Calculated properties

Compound  Symmetry  System  Theory  Remark  Result
amorphous Al2O3 surface with an OH density of 7.2 nm⁻²  -  full inhibitor layer of 1,3-dimethylimidazol-2-ylidene (bound by IMe → IMe*), in-plane cell area 1.11 nm², areal density of 0.9 molecules/nm²  transition-state theory on rev-vdW-DF2//r²SCAN+rVV10  r2SCAN+rVV10 missed its lab check on layers' densities and losses; one more molecule would fit; one patch of a glass that a learned potential made; the slab has a lower form  log10(k_des/s⁻¹) for molecular desorption at 150 °C -1.6; log10(k_des/s⁻¹) for molecular desorption at 250 °C 2.2; log10(k_des/s⁻¹) for molecular desorption at 350 °C 4.7; log10(k_des/s⁻¹) for molecular desorption at 450 °C 6.5
GaN  -  interstitial titanium atom, charge +2, spin 1, about C3v symmetry, nucleus: Ga with 4 N at 1.94 to 1.97 Å, 4.08 Å from the atom with the most spin, mean of 3 alike  r²SCAN on HSE06 geometries  -  ⁶⁹Ga quadrupolar coupling constant CQ 13.0 MHz; Voronoi atomic spin population ρ 0.003 electrons
GaSb  F-43m  1/6[11-2](111) slip, glide set, p = 2×10²⁰ cm⁻³  r2SCAN  not checked against measurements  unstable SFE with out-of-plane relaxation only 1064 mJ/m²; fractional slip displacement at the energy maximum, relaxed only along the plane normal 0.5; maximum restoring stress, relaxation along the plane normal only 13.78 GPa; generalised stacking fault energy at complete slip, with relaxation restricted to the normal direction 46.1 mJ/m²
single Rh adatom on bare wurtzite ZnO(10-10)  -  -  r²SCAN+rVV10  -  d_min(adatom–O) at the lowest-energy adsorption site 2.22 Å; perpendicular height over the clean surface's highest atom, in the most favorable site 1.47 Å; Bader charge in the most favourable adsorption site 0.18 e; absolute value of the Hirshfeld-projected spin moment on the adatom, most stable site 1.16 μB
N DB with three Ga back bonds near the SiO$_2$/(1$\bar{1}$00) GaN interface  -  0.7 Å into the GaN from interface 2, total charge 0, reaction: N• + H2 → N-H + H  r²SCAN + transition-state theory with a kT/h prefactor  one path at one site in one model; not checked against measurements  log10(k_forward [s⁻¹]), ZPE included, at 125 °C 10.6; log10(k_forward [s⁻¹]), ZPE included, at 400 °C 11.8; log10(k_rev/s⁻¹) with zero-point energy correction at 125 °C 7.1; log10(k_rev/s⁻¹) with zero-point energy correction at 400 °C 9.7
BeSe  F-43m  (111) extrinsic stacking fault  r2SCAN  not checked against measurements  fault energy per unit area 35.5 mJ/m²; unrelaxed fault energy 37.4 mJ/m²
single Mo adatom on the Co(0001) surface whose outermost layer is one-quarter Au  -  -  r²SCAN+rVV10  not checked against measurements; functionals disagree on its spin; the added element's arrangement is assumed  activation energy for adatom hopping along the easiest direction 0.609 eV; exchange diffusion barrier with a surface atom 1.250 eV
amorphous oxide with a metal composition of In:Ga:Zn = 4:2:3  -  O atom (neighbours In at 2.16 Å (which has 5 O), In at 2.17 Å (6 O), In at 2.20 Å (6 O), In at 2.26 Å (6 O)), sample 2, generated by quenching, no defect introduced, smeared by 1 eV, energy axis anchored to the peak position measured for ZnO  LAK with a full core hole on r²SCAN geometries  such values missed their lab check; a learned potential made the glass  X-ray absorption onset E_onset at the O K edge (0.25 Mb criterion) 531.52 eV; centre of gravity of the oxygen K-edge X-ray absorption spectrum over 528–548 eV 538.38 eV; energy position of peak 1 of 2 in the O K-edge X-ray absorption near-edge structure 533.5 eV; hν at the 2nd of 2 O K-edge absorption maxima 538.7 eV
an O vacancy in amorphous In-Ga-Zn oxide (In:Ga:Zn = 3:1:1)  -  168-atom sample no. 2  r²SCAN + transition-state theory  a learned potential made the glass; not checked against measurements  Ea of defect diffusion in charge state +2, 100–400 °C 1.61 eV; log10 of the pre-exponential factor of the diffusion coefficient in cm²/s, q = +2, from 100 to 400 °C -1.6
gas-phase dissociative ionization e⁻ + In(allyl)Me2 → In(allyl)Me⁺ + CH3 + 2 e⁻  -  -  CCSD(T)//ωB97X-D3(BJ)  not checked against measurements  0 K thermochemical threshold energy 8.57 eV
single Pt adatom on Pt(111) under 3% biaxial compressive strain  -  -  transition-state theory on r²SCAN+rVV10  not checked against measurements; the program warned about an electronic state  jump rate per path along the easiest diffusion direction at 25 °C 2.9e+07 s⁻¹; jump rate per path along the easiest diffusion direction at 100 °C 2.7e+08 s⁻¹; jump rate per path along the easiest diffusion direction at 250 °C 3.5e+09 s⁻¹; jump rate per path along the easiest diffusion direction at 400 °C 1.4e+10 s⁻¹
elementary step COOH* + * → COH* + O* on Rh(211)  -  -  optB88-vdW//rev-vdW-DF2  the same calculation in rev-vdW-DF2 missed its lab check  forward barrier Ea,fwd, referenced to the adsorbed reactant 1.41 eV